Computed values

According to r²SCAN+rVV10, a neutral Sb atom on N's site in clean AlN(000-1)-2×2 with Al adatoms (1.00 nm² cell) (remark: includes a rearrangement of the surface) has a Bader charge of the Sb atom (in the top atomic layer (a site that bears an adatom)) of -1.89 e, a Bader charge of the Sb atom (in the top atomic layer (a threefold site)) of -1.59 e and a third-layer Sb Bader charge of -2.05 e.